Simulation summary

## fifth intermediate in the aqueous cleavage of the Si-N bond of Si(NH2)2F-NHSiH3 (a cluster model of silicon nitride) by HF, 4 further explicit waters, etchant at 1 mol/L, associative path; at this point: adduct
ωB97M-V/SMD//B3LYP-D4 results
Si-N Wiberg bond order (bond to the leaving group): 0.39
intrinsic atomic orbital charge on the central Si: 1.84 e
intrinsic atomic orbital charge on the leaving N: -0.93 e
Si-O Wiberg bond order (new bond): 0.77

## W(110) (clean surface), C atom (bonded to 2 H, C and Ru, and to 2 W of the surface) of intact adsorbed (2,4-dimethylpentadienyl)(ethylcyclopentadienyl)ruthenium, coverage 0.88 per nm²
r²SCAN+rVV10 results
remark: partly dissociated, with a bond stretched by over 18%
height above the adsorbate-free surface's top heavy atom: 2.2 Å

## gaseous CHF2CF2OCH2
ωB97M-V//ωB97X-D3(BJ) results
remark: not checked against measurements
adiabatic ionization energy: 7.76 eV

## boron nitride (BN) (space group F$\bar{4}$3m, No. 216), Li$_{i}$, charge +1, no free-carrier scattering, 1e20 defects/cm³
HSE06 (partly with r²SCAN force constants) + T-matrix and Boltzmann transport results
remark: the same calculation in r2SCAN missed its lab check on dopants that give free carriers; the defect's scattering is probably a little low
mean phonon-defect scattering rate from the force-constant change alone (3 THz): 0.024 ns⁻¹
mean phonon-defect scattering rate from the force-constant change alone (4 THz): 0.080 ns⁻¹
mean phonon-defect scattering rate from the force-constant change alone (6 THz): 0.44 ns⁻¹
mean phonon-defect scattering rate from the force-constant change alone (8 THz): 1.4 ns⁻¹
mean phonon-defect scattering rate from the force-constant change alone (12 THz): 7.2 ns⁻¹
mean phonon-defect scattering rate from the force-constant change alone (16 THz): 29 ns⁻¹

## amorphous In-Ga-Zn oxide (In:Ga:Zn = 2:1:1), O atom (neighbours Ga at 1.87 Å (which has 4 O), Ga at 1.88 Å (4 O), In at 2.12 Å (4 O); 2.82 Å from the defect) at an O vacancy (charge +1; the missing O was bonded to 1 In, 1 Ga and 1 Zn; nearest metals Ga at 1.7 Å, In at 1.9 Å, Zn at 2.0 Å, Ga at 3.2 Å and Zn at 3.5 Å)
r²SCAN results
remark: a learned potential made the glass; this form is never the stable one in HSE06
net s spin on the atom (in its PAW sphere): 0.006 electrons
net p spin on the atom (in its PAW sphere): 0.046 electrons

## amorphous SiO2 with 4.1 F per nm²
r²SCAN+rVV10 results
remark: one small patch, and a learned potential made the glass; the surface is metastable, as it has a lower form; a thin slab's edges, which may be those of its other face
conduction band minimum relative to the vacuum level: -2.35 eV

## hydrogenated amorphous carbon (a-C:H) with 36% H (modelled as C96H54), one H2O molecule
r²SCAN+rVV10 results
remark: not checked against measurements; the glass is a bond-switching model; for the intact gas, which may also react with the glass
barrier to permeation (highest point of the easiest path through the glass, relative to the free gas, median over 5 cells): 0.95 eV
barrier to permeation with zero-point energy (highest point of the easiest path through the glass, relative to the free gas, median over 5 cells): 1.03 eV
barrier to diffusion (highest point of the easiest path through the glass, relative to the lowest site, median over 5 cells): 1.41 eV
barrier to diffusion with zero-point energy (highest point of the easiest path through the glass, relative to the lowest site, median over 5 cells): 1.43 eV

## amorphous InGaZnO$_{4}$ generated with a cooling rate of 270 K/ps, O atom (neighbours Zn at 1.96 Å (which has 4 O), Zn at 2.02 Å (4 O), Zn at 2.06 Å (4 O), In at 2.22 Å (5 O)), defect-free, quenched sample 6
r²SCAN ΔSCF results
remark: not checked against measurements; a learned potential made the glass
core-level O 1s binding-energy shift (relative to its element's mean in the defect-free film): 0.13 eV

## wurtzite ZnO with Mg on 66.7% of the cation sites, (0001) film at +1% biaxial strain, one quasi-random Mg32Zn16O48 cell, single domain
LDA results
remark: the same calculation in r2SCAN+rVV10 missed its lab check
piezoelectric constant d33,f of a clamped film (along its normal): 14.62 pm/V

## surface-bound AlH(acac) on Ru(0001), acac: acetylacetonate
rev-vdW-DF2 results
remark: this method missed its lab check
formation energy (against Al(s), CH4(g), H2O(g) and H2(g)): 1.39 eV

## O-vacancy defect in an a-In-Zn-O film composition of In:Zn = 1:5 (atomic), 150-atom sample no. 5, Fermi level at the conduction band minimum, against ½O2
HSE results
remark: a learned potential made the glass; not checked against measurements
formation energy at the most stable site (charge +2): 2.11 eV
formation energy at the most stable site (charge 0): 2.25 eV

## zirconium trialuminide (Al$_{3}$Zr) (space group Pm$\bar{3}$m, No. 221), 0.2 at.% excess Al
PBEsol + dilute-defect thermodynamics results
remark: the same calculation in r2SCAN missed its lab check on diffusion in compounds; a lower path may exist
effective activation energy at 300 °C of diffusion by the divacancy, formation plus migration: 3.30 eV

## gas-phase silylation Mo(CH2CHCH2)Cp(CO)2 + SiH4 → Mo(SiH3)Cp(CO)2 + CH3CHCH2
ωB97M-V//ωB97X-D3(BJ) results
remark: not checked against measurements
reaction enthalpy at 298 K: 39.2 kJ/mol
Gibbs energy of reaction at 100 °C and 1 bar: 19.6 kJ/mol
Gibbs energy of reaction at 200 °C and 1 bar: 14.4 kJ/mol
Gibbs energy of reaction at 300 °C and 1 bar: 9.2 kJ/mol
Gibbs energy of reaction at 400 °C and 1 bar: 4.0 kJ/mol

## 4H-silicon carbide, (P$_{Si}$ + C$_{i}$) complex, 4H polytype, charge -1, C1 but nearly Cs symmetry, local vibrational mode: the 3rd highest of 3, in a phonon gap
r²SCAN results
share of the mode's kinetic energy (on a C 1.83 Å from the defect's P): 0.26
share of the mode's kinetic energy (on the defect's P): 0.13
share of the mode's kinetic energy (on a C 1.45 Å from the defect's C): 0.12
share of the mode's kinetic energy (on the defect's C): 0.10
share of the mode's kinetic energy (on a nearby C): 0.08
share of the mode's kinetic energy (on a Si 1.93 Å from the defect's C): 0.06

## isolated slab with 6 metal-atom layers built from bulk P42/nmc HfO$_{2}$ in the (110) orientation, indexed on a 3.6 × 3.6 × 5.2 Å cell, with 1 × (O replaced by 2 Cl) on each face per 26 Å² cell
r²SCAN+rVV10 results
remark: not checked against measurements; the film left that phase as it relaxed, and what it became depends on the search
excess energy per surface area (mean of both faces, relative to the crystal and free HCl and H2O at 0 K): 0.931 J/m²
energy relative to the bulk monoclinic (P21/c) phase and free HCl and H2O at 0 K: 379.7 meV per cation
magnitude of the difference between its faces' vacuum levels: 0.00 eV

## reaction Al(CH3CH(CH2)CH3)Cl* → Al(CH3CH(CH2)CH3)* + Cl* on Al-terminated θ-CuAl2(001)
optB88-vdW//rev-vdW-DF2 results
remark: this method puts whole depositions too far uphill
reaction energy (each species adsorbed separately): 0.36 eV

## hydrolysis in liquid water of the Si–C linkage of a Si(OSiH$_{3}$)(OH)$_{2}$-CH$_{3}$ cluster representing a low-dielectric-constant organosilicate, 3 further explicit waters, in pure water, associative path
LC-ωPBE-D3(BJ)/SMD//B3LYP-D4 results
remark: this method missed its lab check
Gibbs energy of the reactant complex relative to the separated reactants (25 °C): 13.6 kJ/mol
Gibbs energy of the first intermediate relative to the separated reactants (adduct, 25 °C): 106.1 kJ/mol
Gibbs energy of the second transition state relative to the separated reactants (2 H transfers, 25 °C): 108.9 kJ/mol
Gibbs energy of the second intermediate relative to the separated reactants (adduct, 25 °C): 61.7 kJ/mol
Gibbs energy of the third transition state relative to the separated reactants (Si-C breaks and 2 H transfers, 25 °C): 202.6 kJ/mol
Gibbs energy of the product complex relative to the separated reactants (25 °C): -72.1 kJ/mol

## gas-phase reaction HCOOH → H2O + CO
r²SCAN+rVV10//PBE0-D3(BJ) results
remark: not checked against measurements
reaction enthalpy at 298 K: 67.1 kJ/mol

## gaseous C(OH), name: hydroxocarbon
PBE0-D3(BJ)//ωB97X-D3(BJ) results
remark: not checked against measurements
vertical ionization energy: 8.80 eV
adiabatic ionization energy: 8.19 eV

## Mo((CH$_{3}$)$_{3}$CN)Cl$_{2}$(ads) → MoCl$_{2}$(ads) + (CH$_{3}$)$_{3}$CN(ads) on Mo(110)
RPBE//rev-vdW-DF2 results
remark: a bond is so stretched that an adsorbate may be little more than its pieces
activation barrier from the adsorbed reactant: 0.57 eV

## gaseous FeCp(CO)⁻, triplet, anion of: carbonyl(cyclopentadienyl)iron
ωB97X-D3(BJ) results
Hirshfeld charge on the Fe atom: -0.05 e
Hirshfeld charge on the cyclopentadienyl ligand: -0.49 e
Hirshfeld charge on the carbonyl ligand: -0.46 e
Hirshfeld spin population on the Fe atom: 2.37
Hirshfeld spin population on the cyclopentadienyl ligand: 0.07
Hirshfeld spin population on the carbonyl ligand: -0.44

## zinc-blende gallium arsenide, Au$_{Ga}$
r²SCAN results
remark: this charge state isn't settled
distance from the Au atom to its nearest neighbour, As (charge 0): 2.47 Å
displacement of the Au atom from the lattice site (charge 0): 0.13 Å

## initially bare bixbyite In2O3(111), after replacing 3.4 O per nm² by S, 1.78 nm² cell
HSE06//r²SCAN+rVV10 results
highest occupied level of the slab's upper half (relative to vacuum): -7.20 eV
lowest unoccupied level of the slab's upper half (relative to vacuum): -5.27 eV

## polar orthorhombic (Pca21) HfO2 with Si on 6.25% of the cation sites and Ce on 6.25% of the cation sites, stress-free, one quasi-random Hf28Si2Ce2O64 cell, single domain, axis 1 the long one and 3 along the polarization as counted from fluorite
GGA-PBEsol results
remark: not checked against measurements
elastic constant C44: 77 GPa
elastic constant C55: 50 GPa
elastic constant C66: 96 GPa

## gaseous SnMe3(Me-amd), name: (N,N'-dimethylacetamidinato)trimethyltin
PBE0-D3(BJ)//ωB97X-D3(BJ) results
remark: not checked against measurements; the ion is at best metastable
adiabatic electron affinity (the anion is rearranged): -0.38 eV
anion vertical detachment energy (the anion is rearranged): 1.48 eV

## CH$_{3}$C(CH$_{2}$)NCH(ads) → CH$_{2}$C(CH$_{2}$)NCH(ads) + H(ads) on Si-terminated CoSi$_{2}$(111)
optB88-vdW//rev-vdW-DF2 results
remark: the same calculation in rev-vdW-DF2 missed its lab check
activation barrier from the adsorbed reactant: 1.08 eV

## gas-phase electron-impact dissociative ionization e + AlHF → AlF⁺ + H + 2e
r²SCAN-D4//ωB97X-D3(BJ) results
remark: not checked against measurements
thermochemical threshold energy at 0 K: 11.05 eV

## reaction [Zn(H$_{2}$O)$_{6}$]²⁺ + CH$_{4}$N$_{2}$S ⇌ [Zn(CH$_{4}$N$_{2}$S)(H$_{2}$O)$_{5}$]²⁺ + H$_{2}$O in aqueous solution, ligand, in any protonation state: thiourea
ωB97M-V/C-PCM//B3LYP-D4 with no outer waters results
remark: the same calculation in ωB97M-V/SMD missed its lab check
log10 of the binding constant at 25 °C: -1.1

## a Si dangling bond (backed by two Si and one O) with B in place of the Si near the interface of HfO2/SiO2 on Si(001), 0.6 Å into the Si from interface 1, the upper (001) face of Si against SiO2
HSE results
remark: one site in one model; its depth differs with its charge
net spin moment (charge state +1): 1 μB
length of the B atom's shortest bond, to O (charge state +1): 1.324 Å
intrinsic atomic orbital (IAO) charge of the B atom (charge state +1): 0.34 e
largest Hirshfeld spin of one atom, on Si (charge state +1): 0.49 μB

## the third transition state in the aqueous cleavage of the Si-O bond of Si(OH)3-OSi(OH)3 (a cluster model of SiO2) by HF2⁻, 3 further explicit waters, etchant at 1 mol/L, associative path; at this point: Si-O breaks
ωB97M-V/SMD//B3LYP-D4 results
Si-O Wiberg bond order (bond to the leaving group): 0.20
intrinsic atomic orbital charge on the central Si: 1.96 e
intrinsic atomic orbital charge on the leaving O: -0.90 e

## gaseous SiO2, name: silicon dioxide
ωB97M-V//ωB97X-D3(BJ) results
vertical ionization energy: 12.75 eV
adiabatic ionization energy: 12.56 eV

## the reaction hfac* + NH3* → Hhfac* + NH2* on Ir(111), Hhfac: hexafluoroacetylacetone (enol), hfac: hexafluoroacetylacetonate
harmonic transition-state theory on optB88-vdW//rev-vdW-DF2 results
remark: the same calculation in rev-vdW-DF2 missed its lab check on barriers; a lower minimum lies just before the saddle
log10 of the forward rate constant in s⁻¹ (200 °C, per site at unit coverages): 4.6
log10 of the forward rate constant in s⁻¹ (300 °C, per site at unit coverages): 5.9
log10 of the forward rate constant in s⁻¹ (400 °C, per site at unit coverages): 6.8